DFT results

* tetragonal Y2Zn in I4/mcm: TM density of states N(E) averaged over approximately E_F ± 0.2 eV 1.730 states/eV per atom
* rhombohedral NiPt2Te6 in R-3: r²SCAN compression modulus 42 GPa
* Cd2MgSeTe2 in Imm2: GGA-PBEsol electron effective mass 0.09 m₀
* Ba2AlAsO6 in Fm-3m: MACE-MPA-0 (machine-learned potential) ΔH_f -2.4 eV atom⁻¹
* orthorhombic Ba2SrCa in Pmmm: TM volume 53 Å³ per atom
* tetragonal AgCuGa2Se4 in I-4, at 6 GPa: r²SCAN (remark: without LO-TO splitting) ω_max(Γ) 280 cm⁻¹
* K2Ag2ThS4 in C2/m, -0.8% uniaxial strain along [100]: GGA-PBEsol strain energy 0.366 meV/atom, applied uniaxial stress (σ > 0 for tension) -0.600 GPa
* cubic SiGe in I213, on the lattice of SiSn: HSE density of states N(E) averaged over approximately E_F ± 0.4 eV 0.075 states/eV per atom
* monoclinic NiPt in C2/m: GGA-PBEsol volume 13 Å³ per atom
* orthorhombic PbSeS in Ima2: DFT-LDA highest zone-center phonon frequency of the computed cell 376.1 cm⁻¹
* NaLi3Be2Te3S in Cm: r2SCAN+rVV10 calculated band gap E_g 2.8 eV
* SrPb4Se5 in Immm: GGA-PBEsol volume 29 Å³ per atom
* monoclinic Cu2NiSnO4 in P2/m: r²SCAN (remark: without LO-TO splitting) ω_max(Γ) 694 cm⁻¹
* AgF in P63/mmc, +2.4% biaxial strain in the (0001) plane, other dimensions held: HSE (remark: doubtful: it relaxed to a cell whose proportions differ from the given one's by over 8%) calculated direct band gap 2.054 eV, strain energy 5.500 meV/atom, avg. in-plane stress (+ = tension) 2.294 GPa [experiment: unstrained AgF (Fm-3m): smallest direct gap = 4.63 eV (single crystal, direct transition at zone centre)]
* monoclinic CaCuF4 in P21/c: SevenNet-l3i5 (machine-learned potential) minimum optical phonon frequency ω_min at the Γ point (imaginary modes negative) 43.94 cm⁻¹
* CsRbCa2AsSb in P4mm: r2SCAN+D4 calculated band gap E_g 2.0 eV
* rhombohedral Ag2Li2SrP2 in R-3m: MACE-MPA-0 (machine-learned potential) ΔH_f -0.6 eV atom⁻¹
* TiAl3-type Pd3In, +1% biaxial strain in the (110) plane: PET-OMAD-S (machine-learned potential) volume 16 Å³ per atom
* orthorhombic MgZn2SSe2 in Immm: HSE calculated direct band gap 0.945 eV
* cubic ScAu2Zn in Fm-3m: r2SCAN+D3(BJ)-ATM+SOC volume 17 Å³ per atom
* orthorhombic Zr5Al in Cmmm, on the lattice of Zr5In: GGA-PBEsol (remark: doubtful: the average over energy may be far from the value at the Fermi level itself, and can even change the other way) density of states N(E) averaged over approximately E_F ± 0.2 eV 1.142 states/eV per atom
* rhombohedral NaAgF6 in R-3, +1% uniaxial strain along [1-100]: HSE calculated direct band gap 3.621 eV
* trigonal BaNiZnF6 in P312: MACE-MPA-0 (machine-learned potential) compression modulus 59 GPa
* tetragonal LuOs2Si2 in I4/mmm: HSE density of states N(E) averaged over approximately E_F ± 0.4 eV 0.399 states/eV per atom